First-principles data

| Crystal | System | Theory | Remark | Result |
|---|---|---|---|---|
| reaction Ru(dmbd)(CO)3* → Ru(CH3C(CH)C(CH2)CH3)(CO)3* + H* on Ru(0001) precovered with 10.1 H per nm² | 1.59 nm² cell, dmbd: 2,3-dimethylbutadiene | rev-vdW-DF2 | the search may have missed a lower arrangement of the layer | breaking C-H bond distance at the TS 1.59 angstrom; transition-state imaginary-mode wavenumber with immobile slab atoms, sign dropped 879 cm⁻¹; total net Bader charge of the adsorbed species in the TS geometry -0.86 e; zero-point energy correction to the forward activation energy -0.17 eV |
| CH2CHC* + O* -> CHCHC* + OH* on Rh (111) | - | rev-vdW-DF2 | - | breaking C-H bond distance at the TS 1.41 angstrom; TS H···O distance (bond formation) 1.24 angstrom; transition-state imaginary-mode wavenumber with immobile slab atoms, sign dropped 1563 cm⁻¹; total net Bader charge of the adsorbed species in the TS geometry -0.96 e; zero-point energy correction to the forward activation energy -0.15 eV |